Calculated properties

crystal, space group, case, functional, remark, result
GaMg2, R32, "neutral Mg vacancy (next to 6 Ga and 6 Mg), cell size N_atoms = 24", HSEsol, -, electronic density of states near the Fermi level (within about 0.4 eV) 0.351 states/eV per atom
ZrIn6, Fm-3m, "neutral In vacancy, 28-atom cell, In-rich", WC, doubtful: it includes the strain energy of another functional's geometry, defect formation energy 0.26 eV
Co2CdF6, P-31m, "(10-11) surface plane, slab thickness = 13.2 Å", r²SCAN, -, net magnetic moment μ 0.67 μ_B/atom
GaInYN3, -, "(100)-oriented slab, around 11 Å in thickness, indices relative to the ordered structure's axes", r²SCAN, -, calculated Eg 1.56 eV
Pt3Rh2, I4/mmm, "neutral Pt-on-Rh antisite defect, cell size N_atoms = 45", HSE, -, electronic density of states near the Fermi level (within about 0.4 eV) 1.159 states/eV per atom
NiSn2F6, P-3, "(10-10) surface plane, slab thickness = 20.3 Å", GGA-PBEsol, -, electron affinity χ 4.53 eV
Ga2Sc2GeO8, C2/m, "neutral O vacancy (next to 2 Ga and 1 Ge), cell size N_atoms = 26", HSE, -, mean outward relaxation of the nearest neighbours around the defect -0.007 angstrom; maximum host-atom displacement 0.198 angstrom
Y4InSe3, I4/mmm, -, LDA, -, atomic volume 23.7 Å^3/atom
Sn2AgAu3, Cmcm, -, GGA-PBEsol, -, atomic volume 21.4 Å^3/atom
ordered HfS1.2Te0.8, P3m1, "P-on-S substitution (site 2 of 6), 1 out of 18", r2SCAN+D3(BJ), "doubtful: the average over energy may be far from the value at the Fermi level itself, and can even change the other way", electronic density of states near the Fermi level (within about 0.4 eV) 0.214 states/eV per atom
InCo2U2, P4/mbm, "Zn-on-In substitution, with 25% zinc", r2SCAN+rVV10, -, electronic density of states near the Fermi level (within about 0.4 eV) 1.642 states/eV per atom
MgRb2I4, I4/mmm, -, HSE, -, compression modulus 13 GPa
Mo3BaSe3, P6_3/m, "(10-10) surface plane, slab thickness = 7.7 Å", r²SCAN, -, electronic density of states near the Fermi level (within about 0.2 eV) 0.309 states/eV per atom
Ni2Fe3Mn, C2/m, "(001) surface plane, slab thickness = 5.2 Å", r²SCAN, -, electronic density of states near the Fermi level (within about 0.2 eV) 0.712 states/eV per atom; degree of spin polarisation around EF -60.08 %; largest atomic spin magnetic moment 3.843 Bohr magnetons
Sn2Si4C3Ge3, Pm, -, LDA, doubtful, electronic density of states near the Fermi level (within about 0.4 eV) 0.231 states/eV per atom
Zn7Mg2Sr3, C2/m, "(100) surface plane, slab thickness = 14.0 Å", SG4, doubtful: it includes the strain energy of another functional's geometry, surface energy γ 0.78 J m-2
AgMg3Ba4, P4/mmm, "Pb-on-Mg substitution (14-fold site), 1 out of 12", LDA, doubtful: it includes the strain energy of another functional's geometry, energy of substitution -1.44 eV
AsS2, -, "neutral S vacancy (next to 1 S) in a sheet, cell size N_atoms = 30", r²SCAN, -, ionisation energy 5.64 eV
AlCu5P, P4/mmm, "neutral Cu vacancy (12-fold site), cell size N_atoms = 28", HSE, -, electronic density of states near the Fermi level (within about 0.4 eV) 0.261 states/eV per atom
AgRhMg6, I4/mmm, "neutral Rh-on-Mg antisite defect (13-fold site), pure-element reservoirs, 72-atom supercell", r²SCAN, doubtful, defect formation energy 0.10 eV
NiZrGe, Pnma, "(001) surface plane, slab thickness = 3.6 Å", HISS, -, electronic density of states near the Fermi level (within about 0.2 eV) 0.543 states/eV per atom
Ru2CoNi2Al3, R3m, "(11-20) surface, 8.2 Å film", HSE, -, electronic density of states near the Fermi level (within about 0.2 eV) 0.248 states/eV per atom; degree of spin polarisation around EF 38.95 %; largest atomic spin magnetic moment 2.379 Bohr magnetons
Au4Pd3, Immm, "(010) surface plane, slab thickness = 7.9 Å", r²SCAN, -, electronic density of states near the Fermi level (within about 0.2 eV) 0.584 states/eV per atom
AgK5O2Cl2, Cmmm, "neutral K vacancy (13-fold site), pure-element reservoirs, 30-atom supercell", GGA-PBEsol, -, defect formation energy 2.36 eV